CsC<sub>8</sub> (cesium graphite) (#180), (0001) surface plane by r²SCAN+rVV10 => specific surface energy 0.32 J m⁻²
SrIrTlH6 (F-43m), (110) surface by DFT (r2SCAN) => specific surface energy 0.29 J m⁻²
PbSnP<sub>4</sub>N<sub>8</sub> (011) (#7) by r²SCAN+rVV10 (remark: may be polar) => specific surface energy 1.35 J m⁻²
KSrPO<sub>4</sub> (potassium strontium phosphate) (#62), (001) surface plane by DFT (r2SCAN) => specific surface energy 0.68 J m⁻²